Calculated properties

Crystal, Case, Functional, Remark, Result
reaction ScCp3* → ScCp2* + (Cp)* on Al/Sc-terminated Al3Sc(111) precovered with 2.5 (Cp) per nm², cell cross-section 2.03 nm^2, harmonic transition-state theory on r2SCAN+rVV10//rev-vdW-DF2, "the same calculation in rev-vdW-DF2 missed its lab check on clean surfaces' barriers; any barrier to entering the layer is left out; only an estimate, as no saddle converged; may be too fast, as any rise to the separated fragments isn't counted", "log10 of the reactive uptake coefficient at 300 °C, excluding site blocking by the layer -4.4"
reaction Ru(cymene)(tmm)* → Ru(cyclo[C(CH(CH3)2)CHCHC(CH2)CHCH])(tmm)* + H* on Ru(0001) precovered with 3.8 NH per nm², "1.59 nm² cell, cymene: p-cymene, tmm: trimethylenemethane", harmonic transition-state theory on optB88-vdW//rev-vdW-DF2, "the same calculation in rev-vdW-DF2 missed its lab check on clean surfaces' barriers; any barrier to entering the layer is left out; may be too fast, as any rise to the separated fragments isn't counted", "log10 of the reactive uptake coefficient at 300 °C, excluding site blocking by the layer 0.0"
the reaction MoCp(CO)2(NO)* → Mo(CO)2(NO)* + (Cp)* on Mo(110) precovered with 6.8 O per nm², 1.75 nm² cell, harmonic transition-state theory on r2SCAN+rVV10//rev-vdW-DF2, "the same calculation in rev-vdW-DF2 missed its lab check on clean surfaces' barriers; DFT didn't follow the whole path; the saddle is mainly another motion than the bond's breaking; may be too fast, as any rise to the separated fragments isn't counted", "log10 of the reactive uptake coefficient at 300 °C, excluding site blocking by the layer 0.0"
reaction Mo((CH3)3CN)2(N(CH3)2)2* → Mo(CH3C(CH2)(CH3)N)((CH3)3CN)(N(CH3)2)2* + H* on Si-terminated tetragonal MoSi2(112) precovered with 19.4 Mo per nm², cell cross-section 1.65 nm^2, harmonic transition-state theory on rev-vdW-DF2, "this method missed its lab check on clean surfaces' barriers; may be too fast, as any rise to the separated fragments isn't counted", log10 of the reactive sticking coefficient at 300 °C 0.0
bond scission in HCOOH* to give HCO* and OH* on Rh(111) with a pre-existing PF3 adlayer of density 3.0 nm⁻², cell cross-section 1.01 nm^2, harmonic transition-state theory on rev-vdW-DF2, "this method missed its lab check on clean surfaces' barriers; the barrier may be too high, as the path starts above the reactants' lowest state; any barrier to entering the layer is left out", "log10 of the reactive uptake coefficient at 300 °C, excluding site blocking by the layer -2.6"
the reaction Ir(acac)(CO)2* → Ir(CH3C(O)CC(CH3)O)(CO)2* + H* on Ir(211) precovered with 6.6 CH3 per nm², "1.82 nm² cell, acac: acetylacetonate", harmonic transition-state theory on r2SCAN+rVV10//rev-vdW-DF2, "the same calculation in rev-vdW-DF2 missed its lab check on clean surfaces' barriers; may be too fast, as any rise to the separated fragments isn't counted", "log10 of the reactive uptake coefficient at 300 °C, excluding site blocking by the layer 0.0"
splitting of surface-bound SiH2Cl2 into adsorbed SiHCl2 and one hydrogen adatom on the silicon-terminated (110) face of Mo3Si precovered with 14.8 fluorine atoms per square nanometer, cell cross-section 1.35 nm^2, harmonic transition-state theory on r2SCAN+rVV10//rev-vdW-DF2, the same calculation in rev-vdW-DF2 missed its lab check on clean surfaces' barriers; the layer has a lower arrangement that the search missed; the surface itself rearranges; counts from the reactant's rearranged layer; may include a further rebuilding of the surface, "log10 of the reactive uptake coefficient at 300 °C, excluding site blocking by the layer -12.9"
reaction Ru(acac)2(CO)2* → Ru(acac)2(CO)* + CO* on Al-terminated RuAl(100) precovered with 14.9 Al per nm², "1.61 nm² cell, acac: acetylacetonate", harmonic transition-state theory on r2SCAN+rVV10//rev-vdW-DF2, "the same calculation in rev-vdW-DF2 missed its lab check on clean surfaces' barriers; the layer is metastable; may be too fast, as any rise to the separated fragments isn't counted", log10 of the reactive sticking coefficient at 300 °C -1.5
Al(CH3)2–Cl bond-breaking step Al(CH3)2Cl* → Al(CH3)2* + Cl* on Al-terminated Al3Ta(110) with 8.6 CH3O nm⁻² preadsorbed, cell cross-section 1.4 nm^2, harmonic transition-state theory on r2SCAN+rVV10//rev-vdW-DF2, "the same calculation in rev-vdW-DF2 missed its lab check on clean surfaces' barriers; the layer has a lower arrangement that the search missed; the saddle has no imaginary mode on a rigid slab; the surface itself rearranges; the layer rearranges into a higher form than its reference, and a lower one may exist; may be too fast, as any rise to the separated fragments isn't counted", "log10 of the reactive uptake coefficient at 300 °C, excluding site blocking by the layer -21.6"
the reaction Cu(iPr-amd)* → Cu* + iPr-amd* on Al-terminated θ-CuAl2(001) precovered with 5.5 C2H5 per nm², "1.83 nm² cell, iPr-amd: N,N'-diisopropylacetamidinate", harmonic transition-state theory on rev-vdW-DF2, "this method missed its lab check on clean surfaces' barriers; the surface itself rearranges; the layer rearranges into a higher form than its reference, and a lower one may exist; may be too fast, as any rise to the separated fragments isn't counted", "log10 of the reactive uptake coefficient at 300 °C, excluding site blocking by the layer -0.5"
reaction Ni(tmeda)Cl2* → Ni(CH3N(CH2)CH2CH2N(CH3)CH3)Cl2* + H* on Ni/Si-terminated NiSi(111) precovered with 5.2 Cl per nm², "1.54 nm² cell, tmeda: tetramethylethylenediamine", harmonic transition-state theory on RPBE//rev-vdW-DF2, "the layer rearranges into a higher form than its reference, and a lower one may exist; the search may have missed a lower arrangement of the layer; may be too fast, as any rise to the separated fragments isn't counted; may be bound too weakly, as this method favours another spin", "log10 of the reactive uptake coefficient at 300 °C, excluding site blocking by the layer -33.4"
formation of AlCl2* and Cl* from AlCl3* on the Al/Rh-terminated RhAl(110) slab at an initial coverage of 15.8 Rh* per nm², cell cross-section 1.01 nm^2, harmonic transition-state theory on optB88-vdW//rev-vdW-DF2, "the same calculation in rev-vdW-DF2 missed its lab check on clean surfaces' barriers; may be too fast, as any rise to the separated fragments isn't counted", log10 of the reactive sticking coefficient at 300 °C 0.0
the reaction SiH3N(CH3)2* → SiH2N(CH3)2* + H* on Co/Si-terminated CoSi(100) precovered with 3.4 CO per nm², 1.17 nm² cell, harmonic transition-state theory on optB88-vdW//rev-vdW-DF2, "the same calculation in rev-vdW-DF2 missed its lab check on clean surfaces' barriers; may be too fast, as any rise to the separated fragments isn't counted", "log10 of the reactive uptake coefficient at 300 °C, excluding site blocking by the layer 0.0"